DFT results

Q: What does HISS give for a Nb–H defect pair (Nb_Hf–H_i) in monoclinic hafnium oxide (spin state with total moment 1 μB for defect charge +1 and 0 μB for defect charge 0, metastable form of the defect at charge +1) (remark: a lower electronic state was found; one vibration describes it poorly; such values missed their lab check)?
A: The Huang–Rhys factor in charge state +1, starting from the geometry of charge state 0 is 34, the effective phonon energy ħΩ in charge state +1, along the +1/0 configuration coordinate is 98 meV, the Huang–Rhys factor in charge state 0, starting from the geometry of charge state +1 is 27 and the effective phonon energy ħΩ in charge state 0, along the +1/0 configuration coordinate is 84 meV.

Q: What does r2SCAN+rVV10 give for the reaction O-Si(OEt)3* + H2 → O-SiH(OEt)2* + EtOH (co-reactant's ligand exchange; following O-H* + Si(OEt)4 → O-Si(OEt)3* + EtOH; the grafted Si is bonded to one O of the surface) on (101) surface of α-cristobalite SiO2 with 4.9 Q³ silanols per nm² (1.63 nm² supercell) (remark: charges from the smooth valence density)?
A: The Bader partial charge q of the Si reaction center in the transition state is 3.17 e and the Bader partial charge q of the O reaction center in the transition state is -1.33 e.

Task: estimate the ωB97M-V/SMD//B3LYP-D4 result for Zr–O bond cleavage in ZrF3-OZr(OH)3 (a cluster model of ZrO2) by H3PO4 in aqueous solution (explicit solvation by 3 further H2O, 1 mol dm⁻³ etchant, mechanism in which the metal first coordinates the new ligand) (remark: this method missed its lab check; includes the metal's uptake of water; the metal may hold too few waters; forms with a further bridge, which can be much lower, were left out).
Answer: TS2 electronic energy (H transfer, vs. free reactants) -194.4 kJ mol⁻¹ and electronic energy at the third saddle point (forming Zr···O bond) with the separated reactants taken as zero -209.8 kJ mol⁻¹

Q: What does HSE06 on r2SCAN geometries give for an O atom (bonded to 3 Ga at 1.81 to 2.10 Å) in amorphous oxide of In and Ga in the atomic ratio 1:2 (defect-free, melt-quenched sample 7) (remark: such values missed their lab check; a learned potential made the glass)?
A: The C_Q(¹⁷O) is 5.77 MHz.

Task: estimate the r²SCAN result for the 14 non-hydroxyl O atoms (those within 4 Å of the defect) at interstitial H (charge +1; as a hydroxyl; nearest metals Ga at 2.4 Å, Ga at 2.4 Å, Ga at 2.8 Å, Zn at 3.0 Å and Ga at 3.1 Å) in non-crystalline In–Ga–Zn oxide with [In]:[Ga]:[Zn] = 1:4:1 (remark: not checked against measurements; a learned potential made the glass; without the cell's charged background, about 0.2 eV higher per unit of positive charge).
Answer: mean initial-state chemical shift in O 1s binding energy with respect to the same sites in the defect-free host 0.11 eV

Task: estimate the ωB97M-V//ωB97X-D3(BJ) result for the Ga(CH3)2F···HF precursor complex on the gas-phase protolysis pathway to Ga(CH3)F2 + CH4 (spin multiplicity 1) (remark: not checked against measurements).
Answer: H − H(separated reactants) at 298 K -49.0 kJ mol⁻¹

Task: estimate the r2SCAN+rVV10 result for the band of the Si-O stretch of OH bonded to Si (mixed with the motion of the slab's own bonds; 4 modes per cell) on Si(100)-(2×1) with coadsorbed OH and H (one pair per dimer, all OH along one edge of the dimer row) (cell area 1.2 nm²).
Answer: average bond length for the stretching mode 1.667 Å and longitudinal interatomic force constant (Cartesian IFC) of the bond 23.5 eV/Å²

Task: estimate the LDA result for ZnO, layered hexagonal, buckling suppressed by constraint, Mn dopant on 33.3% of cation sites (fully relaxed, single Zn32Mn16O48 SQS) (remark: not checked against measurements).
Answer: unit-cell edge length a 3.435 Å and c 4.387 Å

Task: estimate the r²SCAN result for N on O's site next to a vacancy of La in rhombohedral LaAlO3 (R-3c) (in its lowest form at each charge) (remark: rough, as the host's stress is far from linear; not checked against measurements).
Answer: relaxation volume ΔV_rel of the +2 charge state, Fermi energy at the valence band edge 6.2 Å³, relaxation volume in charge state +2 with the Fermi level at the conduction band minimum 4.3 Å³, dE_f/dε_∥ ((001) biaxial strain, tension positive, charge state +2, EF = E_VBM) -143 meV/%, strain derivative of the defect formation energy for uniaxial stress along [100] (tensile strain positive), charge state +2, EF at the VBM, minimum over defect orientations -116 meV/% and max ∂E_form/∂ε for [100] uniaxial stress, tension positive, maximum taken over orientations, charge state q = +2, εF = VBM 27 meV/%

Q: What does r²SCAN give for Ge-doped GaSb (F-43m, 6.25% of Ga sites substituted, 1.1×10²¹ cm⁻³) (non-SOC calculation, ordered array of charge-neutral dopants, undoped r2SCAN+rVV10 cell parameters) (remark: not checked against measurements)?
A: The shift of the lowest split CBM level upon doping is -0.274 eV, the spectral weight of the lowest level of the split conduction band edge is 81 %, the E(2nd-lowest split CBM level, doped) − E_CBM(undoped) is 0.330 eV and the fraction of conduction-band-edge spectral weight in the second lowest of the split levels is 15 %.

Task: estimate the rev-vdW-DF2 result for SiHCl2 adsorbed on Si-terminated NbSi2(10-12) precovered with 9.1 Cl per nm² (1.53 nm² cell) (remark: this method missed its lab check on clean surfaces; the surface itself rearranges; the layer rearranges into a higher form than its reference, and a lower one may exist; the layer has a lower arrangement that the search missed; the search may have missed a lower arrangement of the layer; may include a further rebuilding of the surface).
Answer: energy of formation from HCl(g), SiH4(g) and H2(g) -1.66 eV

Q: What does GGA-PBEsol give for boundary diffusion of In in hcp Ru along the (11-21)[1-100] symmetric tilt boundary (remark: the same calculation in r2SCAN missed its lab check)?
A: The energy barrier for migration along [1-100] of the pair formed by In on a Ru site and a Ru vacancy is 1.94 eV and the energy barrier for migration along [11-2-6] of the pair formed by In on a Ru site and a Ru vacancy is 1.94 eV.

Q: What does optB88-vdW//rev-vdW-DF2 give for Ru(C6H6)(chd) adsorbed on Al-terminated RuAl(100) precovered with 16.1 H per nm² (1.61 nm² cell, chd: 1,3-cyclohexadiene) (remark: the same calculation in rev-vdW-DF2 missed its lab check on clean surfaces)?
A: The adsorption energy, with more negative values meaning stronger binding is -1.71 eV.

Task: estimate the r2SCAN ΔSCF on r2SCAN+rVV10 geometries result for a Cl atom (bonded to Ti; one of 2 alike) of intact adsorbed TiCl4 on clean GaAs(110) (adsorbed at a surface density of 0.74 × 10¹⁴ per cm²) (remark: its lab check passed, but had no case like this).
Answer: EB(Cl 2p3/2) (adsorbate-free surface E_vac = 0, calibrated to one experimental line) 203.26 eV

Task: estimate the r²SCAN result for B diffusion along the coincidence interface of W(110) with N-terminated TiN(111) (matched at 14:13 surface cells, rotated by 0.8°, TiN strained by 0.8% and -2.2%) (remark: this method missed its lab check; an idealized interface).
Answer: Q along [-111] (formation + migration) 2.90 eV, Q along [1-12] (formation + migration) 2.90 eV, change in diffusion activation energy from bulk to boundary (direction of lowest activation energy) 1.20 eV and ΔQ + E_seg for the direction of lowest activation energy, with ΔQ = Qgb − Q_bulk -0.88 eV

Task: estimate the LAK on r2SCAN+rVV10 geometries result for 2H-MoSe2 (P63/mmc) doped on the Se site to O/(O + Se) = 6.25% (2.0×10²¹ cm⁻³) (ordered uncharged dopants in a bulk layered crystal, r2SCAN+rVV10-optimized lattice of the undoped material, spin-orbit effects ignored) (remark: not checked against measurements).
Answer: folding-corrected conduction band slope dE/dk relative to the undoped band's, at the energy one electron per dopant would fill up to 0.82, unfolded CB spectral weight at EF assuming 1 e⁻ per dopant 85 %, O-derived fraction of the conduction band (CB) at the nominal Fermi level for one electron per impurity 1.3 % and fraction of the conduction band on the replaced host atom prior to doping, at the filling level for one electron per dopant 1.0 %